Task: estimate the r²SCAN+rVV10 result for GaSe (space group #140).
Answer: mass per unit volume 5.33 g cm⁻³, energy above the convex hull of competing phases 208 meV per atom and atomisation energy per atom 3.33 eV per atom
Experiment gives GaSe (hexagonal) a density of 5.03 g/cm³ (300 K).

Q: What does DFT-r2SCAN give for Ru2La3B2N3 (space group #139)?
A: The mass per unit volume is 7.60 g cm⁻³, the energy above the convex hull of competing phases is 12 meV per atom, the atomisation energy per atom is 6.25 eV per atom and the D(EF) is 0.34 per eV per atom.

Task: estimate the DFT-r2SCAN result for Rh3HfB (space group #221).
Answer: mass per unit volume 12.03 g cm⁻³, energy above the convex hull of competing phases 43 meV per atom, atomisation energy per atom 6.59 eV per atom and D(EF) 0.02 per eV per atom

Q: What does r²SCAN+rVV10 give for PdBa2K (space group #164)?
A: The mass per unit volume is 3.36 g cm⁻³, the energy above the convex hull of competing phases is 12 meV per atom, the atomisation energy per atom is 2.75 eV per atom and the D(EF) is 0.56 per eV per atom.

Task: estimate the DFT-r2SCAN result for Tm2BaSe4 (space group #62).
Answer: mass per unit volume 6.66 g cm⁻³ and energy above the convex hull of competing phases -58 meV per atom

Task: estimate the r²SCAN+rVV10 result for In2(N2H6)F8·2H2O (space group #2).
Answer: mass per unit volume 3.40 g cm⁻³, energy above the convex hull of competing phases 36 meV per atom and atomisation energy per atom 3.72 eV per atom

Task: estimate the DFT-r2SCAN result for PtKGe2 (space group #63).
Answer: mass per unit volume 6.75 g cm⁻³, energy above the convex hull of competing phases 16 meV per atom, atomisation energy per atom 3.96 eV per atom and D(EF) 0.34 per eV per atom

Task: estimate the DFT-r2SCAN result for Nb8Ti8TlSb7O48 (space group #1).
Answer: mass per unit volume 5.52 g cm⁻³, energy above the convex hull of competing phases 36 meV per atom and atomisation energy per atom 6.01 eV per atom

Task: estimate the r²SCAN+rVV10 result for Tb2Pb2O7 (space group #227).
Answer: mass per unit volume 9.26 g cm⁻³ and energy above the convex hull of competing phases -53 meV per atom

Task: estimate the DFT-r2SCAN result for Pd6S (space group #163).
Answer: mass per unit volume 10.38 g cm⁻³, energy above the convex hull of competing phases 4 meV per atom, atomisation energy per atom 4.09 eV per atom and D(EF) 0.57 per eV per atom

Task: estimate the DFT-r2SCAN result for ordered Ba0.5Sr0.5ZrO3 (space group #107).
Answer: mass per unit volume 5.73 g cm⁻³, energy above the convex hull of competing phases 28 meV per atom and atomisation energy per atom 6.79 eV per atom

Q: What does DFT-PBEsol give for PdNiSi (space group #189)?
A: The mass per unit volume is 8.70 g cm⁻³, the energy above the convex hull of competing phases is 31 meV per atom and the D(EF) is 0.24 per eV per atom.

Task: estimate the DFT-r2SCAN result for TcSi15C16 (space group I-43m).
Answer: mass per unit volume 3.51 g cm⁻³, energy above the convex hull of competing phases 128 meV per atom and atomisation energy per atom 6.36 eV per atom

Q: What does DFT-r2SCAN give for Y3GeN2 (space group #12)?
A: The mass per unit volume is 5.73 g cm⁻³, the energy above the convex hull of competing phases is 128 meV per atom, the atomisation energy per atom is 5.81 eV per atom and the D(EF) is 0.25 per eV per atom.

Q: What does DFT-HSE06 give for W8VAl15O48 (space group #149)?
A: The mass per unit volume is 6.68 g cm⁻³ and the energy above the convex hull of competing phases is 73 meV per atom.

Q: What does r²SCAN+rVV10 give for Cr12P7 (space group #174)?
A: The mass per unit volume is 5.86 g cm⁻³, the energy above the convex hull of competing phases is 24 meV per atom, the atomisation energy per atom is 4.10 eV per atom and the D(EF) is 0.47 per eV per atom.

Q: What does rev-vdW-DF2 give for 2H-TaTe2 (space group #194)?
A: The mass per unit volume is 8.93 g cm⁻³, the energy above the convex hull of competing phases is 45 meV per atom and the D(EF) is 1.08 per eV per atom.
Experiment gives TaTe2 (monoclinic, C2/m) a density of 9.4 g/cm³ (298 K).

Task: estimate the DFT-PBEsol result for V5Sb4 (space group I4/m).
Answer: mass per unit volume 7.66 g cm⁻³, energy above the convex hull of competing phases 39 meV per atom and D(EF) 0.68 per eV per atom

Task: estimate the r²SCAN+rVV10 result for GaCuSeS (space group #24).
Answer: mass per unit volume 5.09 g cm⁻³, energy above the convex hull of competing phases 8 meV per atom and atomisation energy per atom 3.85 eV per atom

Task: estimate the rev-vdW-DF2 result for Ge3AsP2 (space group #12).
Answer: mass per unit volume 4.45 g cm⁻³ and energy above the convex hull of competing phases 6 meV per atom

Task: estimate the DFT-r2SCAN result for In48Li16Na8N (space group #12) (spin-restricted).
Answer: mass per unit volume 5.54 g cm⁻³, atomisation energy per atom 2.35 eV per atom and D(EF) 0.29 per eV per atom

Q: What does DFT-r2SCAN give for AlHo3N (space group #221)?
A: The mass per unit volume is 8.47 g cm⁻³, the energy above the convex hull of competing phases is -68 meV per atom and the D(EF) is 0.37 per eV per atom.

Q: What does DFT-r2SCAN give for Hf6ON (space group #148)?
A: The mass per unit volume is 13.25 g cm⁻³, the energy above the convex hull of competing phases is 4 meV per atom, the atomisation energy per atom is 6.98 eV per atom and the D(EF) is 0.36 per eV per atom.

Task: estimate the DFT-r2SCAN result for Co3Fe2Mn (space group #123).
Answer: mass per unit volume 8.27 g cm⁻³, energy above the convex hull of competing phases 2 meV per atom, atomisation energy per atom 4.67 eV per atom and D(EF) 0.14 per eV per atom

Task: estimate the DFT-r2SCAN result for Bi3Rb2 (space group #71).
Answer: mass per unit volume 6.29 g cm⁻³, energy above the convex hull of competing phases 39 meV per atom, atomisation energy per atom 2.04 eV per atom and D(EF) 0.31 per eV per atom

Q: What does r²SCAN+rVV10 give for In2LiI3 (space group #62)?
A: The mass per unit volume is 4.73 g cm⁻³, the energy above the convex hull of competing phases is 42 meV per atom and the atomisation energy per atom is 2.64 eV per atom.

Task: estimate the r²SCAN+rVV10 result for AlSmCaO4 (space group #107).
Answer: mass per unit volume 5.86 g cm⁻³ and energy above the convex hull of competing phases 9 meV per atom

Q: What does DFT-r2SCAN give for Ag16Ta15MoO48 (space group P1)?
A: The mass per unit volume is 9.10 g cm⁻³, the energy above the convex hull of competing phases is 21 meV per atom, the atomisation energy per atom is 6.02 eV per atom and the D(EF) is 0.00 per eV per atom.

Task: estimate the DFT-r2SCAN result for ZrCoZn (space group Cmcm).
Answer: mass per unit volume 7.87 g cm⁻³, energy above the convex hull of competing phases 20 meV per atom, atomisation energy per atom 4.24 eV per atom and D(EF) 0.53 per eV per atom

Task: estimate the DFT-r2SCAN result for InAuGd (space group #189).
Answer: mass per unit volume 11.15 g cm⁻³, energy above the convex hull of competing phases -65 meV per atom, atomisation energy per atom 4.10 eV per atom and D(EF) 0.37 per eV per atom

Q: What does DFT-r2SCAN give for WV3 (space group #65)?
A: The mass per unit volume is 10.02 g cm⁻³, the energy above the convex hull of competing phases is 22 meV per atom, the atomisation energy per atom is 5.52 eV per atom and the D(EF) is 1.26 per eV per atom.

Task: estimate the DFT-r2SCAN result for AlLi3SiO5 (space group #33).
Answer: mass per unit volume 2.63 g cm⁻³, energy above the convex hull of competing phases -9 meV per atom and atomisation energy per atom 5.56 eV per atom